compound; symmetry; method; lowest zone-center optical phonon frequency from r2SCAN (imaginary modes shown as negative) [cm-1]; highest Γ-point phonon frequency without LO-TO splitting (r2SCAN) [cm-1]; lowest r2SCAN phonon frequency at zone-boundary points q = G/2 (negative if imaginary) [cm-1]; phonon ω_min (r2SCAN, negative if imaginary, else 0) [cm-1]; maximum phonon frequency (r2SCAN) [cm-1]; r²SCAN mean phonon frequency [cm-1]
Al4Si3O12; I-42d, #122; r2SCAN, harmonic; 193; 1015; 114; 0; 1074; 535
InY4N3; P63/mmc, #194; r2SCAN, harmonic; 36; 509; 21; 0; 514; 251